detailed balance with unit sticking on RPBE//rev-vdW-DF2 run on Cu(acac)2 adsorbed on Al-terminated θ-CuAl2(001), acac: acetylacetonate (remark: the same calculation in rev-vdW-DF2 missed its lab check on binding energies; a bond is so stretched that an adsorbate may be little more than its pieces) finished: log10 of the desorption rate constant in s⁻¹ (200 °C) = -2.4, log10 of the desorption rate constant in s⁻¹ (300 °C) = 1.5, log10 of the desorption rate constant in s⁻¹ (400 °C) = 4.1
r2SCAN + SOC run on BaAu2Sb2 [P21/m], r2SCAN cell and atomic positions, with c > a > b (remark: without dispersion, so weakly bound layers or chains may lie too far apart) finished: product ρλ of resistivity and mean free path (constant mean free path, from the conductivity's mean over directions) = 25.5 ×10⁻¹⁶ Ω m²
r2SCAN+rVV10 run on ZrO2(-111) (monoclinic, hydroxylated, bridging OH at 4.5 nm⁻²), surface O atom (bonded to 2 H and Zr; donating an H bond to N; 0.7 Å above the adsorbate-free surface's top heavy atom) beside reacted benzotriazole (split into C6H4N3 (on Zr) and H (on O)), coverage 0.75 × 10¹⁴ cm⁻² (remark: other products may be lower) finished: shortest bond length O-H = 0.97 Å, longest bond length O-H = 1.01 Å, bond length O-Zr = 2.30 Å, hydrogen-bond length from H to its acceptor (donated to N) = 1.67 Å
rev-vdW-DF2 run on the reaction SiBr2I2* → SiBr2I* + I* on Si-terminated Mo3Si(110) (remark: the barrier may be too low, as DFT didn't follow the whole path; the saddle is mainly another motion than the bond's breaking) finished: Si-I distance in the transition state (breaking bond) = 3.63 Å, magnitude of the transition state's imaginary frequency (rigid slab) = 12 cm-1, net Bader charge on the adsorbate in the transition state = -0.67 e, zero-point correction to the forward barrier = 0.00 eV
ωB97X-D3(BJ) run on gaseous Ni(CO)3(NCMe)⁻, doublet, in loosely held pieces, anion of: (acetonitrile)tricarbonylnickel finished: shortest Ni-C distance = 1.769 Å, Ni-N distance = 6.300 Å
B2GP-PLYP-D3(BJ)//ωB97X-D3(BJ) run on dissociative ionization of gaseous C3F6 into CF3CFCF + F⁺ + 2 e⁻ by electron impact, parent molecule: hexafluoropropene (remark: this method's mean absolute error is over its lab check's limit) finished: thermochemical threshold energy at 0 K = 22.73 eV
r2SCAN + SOC + Boltzmann transport with a constant mean free path run on NbRh3 [P63/mmc], r2SCAN-optimized geometry (remark: the same calculation in r2SCAN missed its lab check; may not be converged) finished: ordinary weak-field Hall coefficient at 295 K (negative if electron-like) (field along a) = 0.441 ×10⁻¹⁰ m³/C, ordinary weak-field Hall coefficient at 295 K (negative if electron-like) (field along c) = 2.90 ×10⁻¹⁰ m³/C, ordinary weak-field Hall coefficient at 295 K (negative if electron-like) (averaged over directions) = 1.26 ×10⁻¹⁰ m³/C
LDA + Landauer transport run on Mo at the Σ11 (113)[1-10] STGB in fcc Cu, on Cu sites, solute coverage 3.14 atoms/nm² (remark: the same calculation in r2SCAN missed its lab check on pure metals' clean boundaries; what a magnetic solute adds depends strongly on the functional; the functionals differ on the solute's moment; may not be converged; its magnetic state is unsure) finished: specific resistance of one spin channel alone (spin up) = 1.91 fΩ m², specific resistance of one spin channel alone (spin down) = 1.91 fΩ m²
LC-ωPBE-D3(BJ)/SMD//B3LYP-D4 run on the aqueous cleavage of the Ge-N bond of Ge(OH)3-NHGe(OH)3 (a cluster model of the oxidised surface of a nitride of Ge) by water, 3 further explicit waters, in pure water, associative path (remark: this method missed its lab check) finished: Gibbs energy barrier at 25 °C (largest rise from the reactants or any minimum reached first) = 67.3 kJ/mol, log10 of the Eyring rate per bond in s⁻¹ (25 °C, in pure water) = 1.0
transition-state theory on ωB97M-V//r2SCAN+rVV10 run on hydrogen-covered germanium (110) surface, reaction PH3(g) + H* → PH2* + H2(g) (exchange with a surface group; the two bonds swap partners) at a surface Ge atom, 1.36 nm² simulation cell (remark: not checked against measurements) finished: log10 of the rate of crossing the barrier in s⁻¹ (from the gas at 1 Torr, per free site, 300 °C) = -17.8, log10 of the rate of crossing the barrier in s⁻¹ (from the gas at 1 Torr, per free site, 400 °C) = -14.7, log10 of the rate of crossing the barrier in s⁻¹ (from the gas at 1 Torr, per free site, 500 °C) = -12.3, log10 of the rate constant of crossing the barrier in s⁻¹ (from the adsorbed state, 300 °C) = -10.4
PBE0-D3(BJ)//ωB97X-D3(BJ) run on the gas-phase dissociation VI → V + I (remark: not checked against measurements; includes a large, rough spin-orbit shift; a ground state's spin is unsure) finished: bond dissociation energy at 0 K = 3.42 eV
transition-state theory on rev-vdW-DF2//r2SCAN+rVV10 run on clean Ru(0001) surface, HfCl4 adsorbed on a full inhibitor layer of trichloro(propyl)silane (bound by Si(nPr)Cl3 → SiC3H7Cl* + 2 Cl*; 1.3 per nm²), less one molecule per cell,, 10 Pa gas pressure, 1.57 nm² cell (remark: not checked against measurements; with estimated vibrations) finished: log10 of the equilibrium fractional coverage by the intact molecule, ignoring reactions (250 °C) = 0.0
r²SCAN run on amorphous oxide with a metal composition of In:Ga:Zn = 1:3:6, O vacancy (charge +1) (remark: not checked against measurements; a learned potential made the glass; such forms are almost never the stable ones; some sites may ionize in a larger cell) finished: standard deviation of the whole ESR pattern from In, Ga and H hyperfine splittings (mean over 37 sites) = 86.4 mT, standard deviation of the whole ESR pattern from In, Ga and H hyperfine splittings (lowest of 37 sites) = 3.4 mT, standard deviation of the whole ESR pattern from In, Ga and H hyperfine splittings (highest of 37 sites) = 587.7 mT, scatter (1σ) of the standard deviation of the whole ESR pattern from In, Ga and H hyperfine splittings (over 37 sites) = 120.6 mT
DD-PBE0 on HSE06 geometries run on β-Ga2O3 [C2/m], C on O's site, charge +1, spin 1/2, on the O site with 3 Ga at a mean 1.87 Å, about Cs symmetry, nucleus: O with 3 Ga at 1.84 to 1.96 Å, 3.2 Å from the atom with the most spin, mean of 2 alike (remark: this charge is never the stable one) finished: isotropic ¹⁷O hyperfine coupling a = -5.06 MHz, axial ¹⁷O hyperfine coupling b (A∥ = a + 2b) = -4.65 MHz, quadrupole coupling eQVzz/h of ¹⁷O = 5.34 MHz, net spin on the atom (in its Voronoi cell) = 0.025 electrons
HSE06 run on trigonal YOF, Sn_Y center (remark: the host's gap may be too narrow; this method missed its lab check) finished: transition level above valence band (+1/-1) = 3.67 eV, transition level below conduction band (+1/-1) = 2.96 eV
B2GP-PLYP-D3(BJ)//ωB97X-D3(BJ) run on gaseous Co(SiCl3), name: (trichlorosilyl)cobalt (remark: not checked against measurements; a ground state's spin is unsure) finished: adiabatic ionization energy (the cation is rearranged) = 8.35 eV, adiabatic electron affinity = 1.56 eV, anion vertical detachment energy = 1.79 eV